DFT results

crystal, space group, system, method, result
orthorhombic ordered Mg1.5Zn0.5SnO4, "Imm2, no. 44", -, r²SCAN+D3(BJ)-ATM, calculated largest Eg near the Fermi energy 3.124 eV; calculated energy of the lowest unoccupied state relative to the highest occupied state 3.124 eV
palmierite-type Ba3Nb2O8, R-3m, "Si substituting for O (2-fold site), 1 in 32", HISS, calculated largest Eg near the Fermi energy 2.465 eV; calculated energy of the lowest unoccupied state relative to the highest occupied state 2.465 eV; net spin magnetization integrated over the cell 2 μ_B; largest local spin magnetic moment μ_spin 0.684 μ_B
monoclinic ZnBa2NAs, "P2_1/m, no. 11", "neutral N self-interstitial, supercell size: 30 atoms", PBEsol, calculated largest Eg near the Fermi energy 0.225 eV; calculated energy of the lowest unoccupied state relative to the highest occupied state 0.225 eV
VNbW2O10, P4mm, "neutral W interstitial, 28-atom cell", optPBE-vdW, calculated largest Eg near the Fermi energy 0.659 eV; calculated energy of the lowest unoccupied state relative to the highest occupied state 0.000 eV